{"formula": "AuHf4C3", "sg": "P6_3/mmc, No. 194", "xc": "r²SCAN", "mean atomic volume [Å^3/atom]": 14.4}
{"formula": "Li6Ge2O7", "sg": "P2_1/c, No. 14", "xc": "r²SCAN", "ΔE(VB1–VB2) [eV]": 0.00}
{"formula": "Ca2ZrPt3Si4", "sg": "P-4m2", "xc": "r²SCAN", "volume-specific absorption cross-section σ_abs/V of a small sphere in H₂O (400–700 nm) [μm²/μm³]": 20, "volume-specific absorption cross-section σ_abs/V of a small sphere in H₂O (700–1350 nm) [μm²/μm³]": 6.4}
{"formula": "MgCa3O4", "sg": "P4/mmm, No. 123", "xc": "r²SCAN", "mean atomic volume [Å^3/atom]": 12.8}
{"formula": "Ti3Er2Si4", "sg": "P4_12_12, No. 92", "xc": "r²SCAN", "Er 5d contribution to N(EF) in states per eV per Er atom": 0.60, "Ti 3d contribution to N(EF) in states per eV per Ti atom": 1.19, "Si 3p contribution to N(EF) in states per eV per Si atom": 0.10}
{"formula": "C16H13BrN2O2", "sg": "P-1, No. 2", "xc": "HSE", "calculated smallest direct gap [eV]": 4.88, "calculated band gap including spin-orbit coupling [eV]": 4.84}
{"formula": "Ga9Rh2Ba3", "sg": "Immm, No. 71", "xc": "r²SCAN", "mean atoms-in-molecules (AIM) basin volume for Ba [Å^3]": 27.1, "mean atoms-in-molecules (AIM) basin volume for Rh [Å^3]": 22.9, "mean atoms-in-molecules (AIM) basin volume for Ga [Å^3]": 21.0}
{"formula": "Zn2CaSi2", "sg": "I4/mmm, No. 139", "xc": "r²SCAN", "closest Si–Si contact distance [Å]": 2.34, "shortest Zn–Si distance [Å]": 2.50, "shortest Ca–Si distance [Å]": 3.20}
{"formula": "PbLi2GeBr6", "sg": "R3, No. 146", "xc": "r²SCAN+rVV10 shifted to the HSE06 gap", "ordinary refractive index at 589 nm": 2.26, "refractive index nc at 589 nm": 2.23}
{"formula": "La6SnAs2Te3", "sg": "C2/m", "xc": "r²SCAN+rVV10", "D(EF) with spin-orbit interaction [per eV per atom]": 0.39}
{"formula": "Cu4ScSi2", "sg": "R-3m, No. 166", "xc": "r²SCAN", "resistivity × MFP, worst axis [×10⁻¹⁶ Ω m²]": 16.9}
{"formula": "Zn2Ag9La3", "sg": "Immm, No. 71", "xc": "r²SCAN", "real part of the dielectric constant at a wavelength of 633 nm": -11, "imaginary part of the dielectric constant at a wavelength of 633 nm": 15}
{"formula": "Rh4ZnGe2", "sg": "P4/mmm", "xc": "r²SCAN", "shortest Rh–Ge distance [Å]": 2.52, "shortest Rh–Zn distance [Å]": 2.55}
{"formula": "TbSF", "sg": "P4/nmm", "xc": "r²SCAN", "ΔE(VB1–VB2) [eV]": 0.00}
{"formula": "InHf2", "sg": "P6_3/mmc, No. 194", "xc": "r²SCAN", "Hf 5d contribution to N(EF) in states per eV per Hf atom": 1.31, "In 5s contribution to N(EF) in states per eV per In atom": 0.029, "In 5p contribution to N(EF) in states per eV per In atom": 0.23}
{"formula": "IrPd2Sn4", "sg": "R-3m", "xc": "r²SCAN", "electron occupation of the 5p subshell per tin atom": 2.5, "band center ε_5p − EF of occupied Sn states [eV]": -3.51}
{"formula": "RhBa2", "sg": "P-3m1, No. 164", "xc": "r²SCAN+rVV10", "electron occupation of the 5p subshell per barium atom": 6.0, "band center ε_5p − EF of occupied Ba states [eV]": -13.62, "electron occupation of the 4d subshell per rhodium atom": 9.1, "band center ε_4d − EF of occupied Rh states [eV]": -1.42}
{"formula": "RuDySr2O6", "sg": "P2_1/c, No. 14", "xc": "r²SCAN", "m*_DOS (electrons) [m₀]": 1.9, "effective conduction band density of states (300 K) [cm^-3]": 6.7e+19, "gap to the next-higher conduction band in the same spin channel [eV]": 0.35, "hole effective mass [m₀]": 3.6, "valence-band density-of-states effective mass [m₀]": 4.9, "Nv at 300 K [cm^-3]": 2.7e+20}
{"formula": "HfGeTe3", "sg": "Pnma, No. 62", "xc": "r²SCAN+rVV10", "average QTAIM charge of Hf [e]": 1.83, "average QTAIM charge of Ge [e]": 0.43, "average QTAIM charge of Te [e]": -0.75}
{"formula": "Ca4Pt", "sg": "I41/amd", "xc": "r²SCAN", "average QTAIM charge of Ca [e]": 0.97, "average QTAIM charge of Pt [e]": -3.31}
{"formula": "NiNp", "sg": "Fd-3m, No. 227", "xc": "r²SCAN", "formation energy per atom [eV/atom]": -0.27}
{"formula": "MnTeI", "sg": "Pmmn, No. 59", "xc": "r²SCAN+rVV10", "average QTAIM charge of Mn [e]": 1.02, "average QTAIM charge of Te [e]": -0.57, "average QTAIM charge of I [e]": -0.46}
{"formula": "CsCl-type InTm", "xc": "r²SCAN", "interband part of Im ε(ω) at a photon energy of 3 eV": 12, "interband part of Im ε(ω) at a photon energy of 5 eV": 3.6}
{"formula": "GaInSr2S5", "sg": "Cmc2_1, No. 36", "xc": "r²SCAN + SOC", "SOC-induced valence-band spin splitting [meV]": 12, "linear spin-splitting coefficient for holes [eV Å]": 0.26, "spin splitting of the conduction band [meV]": 0.00}
{"formula": "Ru2SrSiP", "sg": "I4mm, No. 107", "xc": "r²SCAN", "single-crystal elastic constant C11 [GPa]": 240, "single-crystal elastic constant C12 [GPa]": 92.1, "single-crystal elastic constant C13 [GPa]": 42.8, "single-crystal elastic constant C33 [GPa]": 76.8, "single-crystal elastic constant C44 [GPa]": 66.4, "single-crystal elastic constant C66 [GPa]": 122}
{"formula": "C6H24F2N12O10P2", "sg": "P1, No. 1", "xc": "r²SCAN+rVV10 shifted to the HSE06 gap", "static refractive index n(0)": 1.59, "ε∞": 2.53, "refractive index at 589 nm": 1.61, "double refraction at long wavelengths": 0.199, "Δn at 589 nm": 0.211, "Abbe value": 50}
{"formula": "CuIrSiS4", "sg": "Imma", "xc": "r²SCAN", "calculated smallest direct gap [eV]": 1.43, "calculated band gap including spin-orbit coupling [eV]": 1.40}
{"formula": "Fe3CoAl4", "sg": "P4/mmm", "xc": "r²SCAN", "remark": "metallic, and in good metals electrons carry most of the heat", "bulk/shear modulus ratio": 1.47, "longitudinal elastic wave velocity (vl) [km s⁻¹]": 7.00, "transverse elastic wave velocity vt [km s⁻¹]": 4.18, "mean sound speed [km s⁻¹]": 4.63, "θ_Debye [K]": 597, "theoretical minimum κL [W m⁻¹ K⁻¹]": 1.6}
{"formula": "MnNaK2F6", "sg": "I4/mmm, No. 139", "xc": "HSE", "calculated smallest direct gap [eV]": 3.59}
{"formula": "Cs2Se2O5", "sg": "Cm, No. 8", "xc": "r²SCAN+rVV10 shifted to the HSE06 gap", "static refractive index n(0)": 1.76, "ε∞": 3.10, "refractive index at 589 nm": 1.79, "double refraction at long wavelengths": 0.139, "Δn at 589 nm": 0.148, "Abbe value": 35}
{"formula": "Sn4GaSe6", "sg": "Cc, No. 9", "xc": "r²SCAN+rVV10", "calculated band gap including spin-orbit coupling [eV]": 0.00}
{"formula": "Se3S2", "sg": "Cc, No. 9", "xc": "r²SCAN+rVV10", "effective mass of holes along c* [m₀]": 0.80, "hole eff. mass (a direction) [m₀]": 3.4, "mh* (∥ b) [m₀]": 9.2}